First-principles data

formula & symmetry & method & remark & alloy formation enthalpy from the R$\bar{3}$m parent compounds Y$_5$C and Y$_5$B [meV per atom] \\
\hline
Y$_{10}$BC & C2/m & DFT (r2SCAN) & doubtful: the cell and its end members may not have kept one structure & 0.556 \\